{"compound": "free-standing Hf0.5Zr0.5O2 slab (parent phase: polar orthorhombic Pca21, orientation: (100), cation layers: 6)", "system": "polar axis c, Hf and Zr in alternating planes, 1×2 cell, bare, doped with 1 Ca for Hf and 1 O vacancy per 51 Å² cell, dopants in the outermost cation layer at the face with the lower vacuum level before doping", "method": "PBEsol on r2SCAN+rVV10 geometries", "remark": "not checked against measurements", "incorporation energy per Ca dopant from rocksalt CaO, with monoclinic HfO2 as by-product [eV per Ca]": -0.276, "change in vacuum level difference upon doping (initially higher-E_vac face minus initially lower-E_vac face) [eV]": 0.67}